We ran r²SCAN+U shifted to the HSE06 gap on SmMoO4 (C2/c) (remark: 4f levels left out) and found that its theoretical onset–gap separation (E_onset − E_gap) is 0.88 eV, its direct optical absorption onset E_onset at 10 μm⁻¹ is 4.08 eV, its coefficient of direct absorption for 589 nm light is 0.27 per μm and its ideal solar cell efficiency η (thickness L = 0.5 μm, direct absorption) is 9.3 %.

When orthorhombic BeK₂Po₂ (Ibam, No. 72) is calculated with r²SCAN+rVV10 shifted to the HSE06 gap, the theoretical onset–gap separation (E_onset − E_gap) is 0.06 eV, the direct optical absorption onset E_onset at 10 μm⁻¹ is 3.23 eV, the coefficient of direct absorption for 589 nm light is 0.00 per μm and the ideal solar cell efficiency η (thickness L = 0.5 μm, direct absorption) is 11.8 %.

When orthorhombic AuHgNaSe₂ (Pccm, No. 49) is calculated with r²SCAN+rVV10 shifted to the HSE06 gap, the theoretical onset–gap separation (E_onset − E_gap) is 0.27 eV, the direct optical absorption onset E_onset at 10 μm⁻¹ is 2.83 eV, the coefficient of direct absorption for 589 nm light is 0.00 per μm and the ideal solar cell efficiency η (thickness L = 0.5 μm, direct absorption) is 13.7 %.

We ran r²SCAN+rVV10 shifted to the HSE06 gap on monoclinic Ca₂Cl₉CuRb₃ (C2/m, No. 12) and found that its theoretical onset–gap separation (E_onset − E_gap) is 0.98 eV, its direct optical absorption onset E_onset at 10 μm⁻¹ is 3.89 eV, its coefficient of direct absorption for 589 nm light is 0.00 per μm and its ideal solar cell efficiency η (thickness L = 0.5 μm, direct absorption) is 1.7 %.